scandium nitride (Sc3N2) [P-3m1], substitutional phosphorus impurity at the nitrogen site, substituted fraction x = 1/14 | r2SCAN-L | near-Fermi-level density of states (DOS, window half-width ≈ 0.4 eV): 0.400 states/eV per atom
B20 PdAl, substitutional vanadium impurity at the palladium site, 12.5% V substitution | HSE12s | near-Fermi-level density of states (DOS, window half-width ≈ 0.4 eV): 0.222 states/eV per atom | electron spin polarization in an energy window around EF: 13.37 % | total magnetization of the cell: 3.691 Bohr magnetons | maximum local spin moment: 2.745 Bohr magnetons
intermetallic IrZnGa4 [I4/mcm], neutral gallium on the iridium site, 24-atom simulation cell | HISS | near-Fermi-level density of states (DOS, window half-width ≈ 0.4 eV): 0.318 states/eV per atom
intermetallic Ir16Al15Co [Fm-3m] | r2SCAN+rVV10 | near-Fermi-level density of states (DOS, window half-width ≈ 0.4 eV): 0.195 states/eV per atom | electron spin polarization in an energy window around EF: -0.93 % | maximum local spin moment: 2.116 Bohr magnetons